{"formula": "FeB", "case": "(010)-oriented slab, ≈7 Å thick, Fe → Mn substitution at the outermost Fe sites", "xc": "GGA-PBE", "remark": "doubtful", "net spin moment [μ_B/atom]": 0.8}
{"formula": "MgH2MoO5", "sg": "P-1", "case": "neutral Mg vacancy defect, 36-atom simulation cell, with respect to the elemental phases", "xc": "RPBE", "remark": "doubtful: it includes the strain energy of another functional's geometry", "E_f [eV]": 8.5}
{"formula": "MnSb2Se4", "sg": "P-1", "case": "neutral Sb interstitial, 28-atom simulation cell, with respect to the elemental phases", "xc": "optB86b-vdW", "remark": "not the ground state; doubtful: it includes the strain energy of another functional's geometry", "E_f [eV]": 1.3}
{"formula": "TiO2", "sg": "Pnma", "case": "(010) surface, 3.8 Å film", "xc": "HSE06 hybrid DFT", "theoretical energy band gap [eV]": 5.2, "measured": "bulk TiO2 (anatase, I41/amd): band gap = 3.2 eV (bulk)"}
{"formula": "fcc Cu", "case": "neutral monovacancy, 27-atom simulation cell, with respect to the elemental phases", "xc": "RPBE", "remark": "doubtful: it includes the strain energy of another functional's geometry", "E_f [eV]": 0.9, "measured": "Cu (Fm-3m): vacancy formation energy = 1.28 eV (monovacancy)"}
{"formula": "hexagonal La2O3", "sg": "P-3m1", "case": "(001) slab, film thickness 6.0 Å", "xc": "GGA-PBEsol", "mean nearest-neighbour distance [Å]": 2.408, "slab thickness between the outermost nuclei [Å]": 4.163, "shortest interatomic contact [Å]": 2.336}
{"formula": "MgZn3CdO5", "sg": "Cm", "xc": "GGA-PBEsol", "directionally averaged hole effective mass (harmonic mean) [m_0]": 0.453, "alloy formation enthalpy from the Cm parent compounds MgZn4O5 and MgCd4O5 [meV atom⁻¹]": 7.637}
{"formula": "SnZnSe2", "sg": "R3m", "xc": "PBE+D3(BJ)", "theoretical minimum direct band gap [eV]": 0.532}